DD-RSH-CAM with spin-orbit coupling run on Li4Sr3CaGa3AlN8 (P-1) finished: computed band gap = 3.8 eV
r²SCAN run on Sr13Nd3Al8Ta8O48 (I-4) (remark: 4f moments left out) finished: largest atomic magnetic moment = 0.14 Bohr magnetons, net magnetization = 0.03 T, absolute DOS spin polarization at EF = 47 %
r2SCAN+rVV10 run on Cs2Ba3Au18 (R-3m) finished: bulk elastic modulus = 48 GPa
r2SCAN+rVV10 run on RaPb2TeSe2 (P-3m1) finished: ΔHf = -1.1 eV per atom
r²SCAN run on BaSnN2 (R-3m), (10-14) surface finished: surface energy = 0.3 J/m2
r²SCAN run on Ti6Ru7Be (R-3), (3-2-12)-oriented surface finished: surface energy = 2.8 J/m2
PET-MAD corrected by r2SCAN, by classical dynamics run on orthorhombic nickel germanide, temperature: 1100 finished: mean αL (300–1100 K) from MD with a DFT-corrected interatomic potential = 15.9 10⁻⁶/K
r²SCAN run on EuBi11O11(SO3)6F (P1), (100) surface finished: surface energy = 0.4 J/m2
the study of a defect (r2SCAN+rVV10, against HSE06's band edges, with one trapped carrier's self-interaction removed) run on CdIn2O2Br4 (P2_1/c), Zn dopant on an In site (Zn_In) finished: defect formation enthalpy at mid-gap EF under the growth conditions most favourable to the defect = 1.74 eV
r²SCAN run on Mg6Ti9N16 (Cmcm) finished: crystal density = 4.37 g/cc, signed distance to the hull of all other phases (positive above) = 50 meV per atom, E_coh = 5.71 eV per atom
r²SCAN run on GaReO5 (P2_12_12_1) finished: bulk elastic modulus = 22 GPa
r²SCAN run on Hf3Os2AuHg (Cmmm) finished: computed band gap = 0.0 eV
r²SCAN run on Cs3LuAs2 (Ibam), (110)-oriented surface finished: surface energy = 0.2 J/m2
r2SCAN+U run on Y7Cu16TaO32 (C2) finished: bulk elastic modulus = 180 GPa
r²SCAN run on Gd3ZrO5N (Cmc2_1), (221)-oriented surface (remark: may be polar) finished: surface energy = 1.2 J/m2
r²SCAN run on Sc5Hf3Hg3B12Bi (P3m1) finished: crystal density = 8.77 g/cc, signed distance to the hull of all other phases (positive above) = 99 meV per atom, E_coh = 5.65 eV per atom, total DOS at the Fermi energy = 0.27 per eV per atom
r²SCAN run on Pd5B (P2_1/c) finished: computed band gap = 0.0 eV
r²SCAN run on HoPt (Pnma) finished: volume per atom = 21 Å3/atom
HSE run on WIrAl (F-43m) finished: computed band gap = 0.0 eV
the study of a defect (r2SCAN+rVV10, along one configuration coordinate) run on Al7As5Se3 (Pmc2_1), Ge dopant on an As site (Ge_As) finished: width of the acceptor-related luminescence band at room temperature = 0.31 eV, Huang–Rhys parameter S of the defect center = 7.4
r²SCAN run on Cs4Ta7Se14 (P63/m) finished: magnetic moment per atom = 0.0 Bohr magnetons per atom
GGA-PBEsol run on Cd2ZnBeTe4 (I-4), (110) surface finished: surface energy = 0.3 J/m2
r2SCAN+U run on CuNiVO4 (P-1), (001)-oriented surface, on: cation finished: adsorption energy for H2O bound to a cationic metal or metalloid centre = -0.38 eV, adsorption energy for NH3 bound to a cationic metal or metalloid centre = -0.64 eV, ΔΔE_ads(H2O − NH3) at a metal/metalloid ion site = 0.26 eV
r²SCAN run on MnCo (Pm-3m), (110)-oriented surface finished: workfunction = 4.3 eV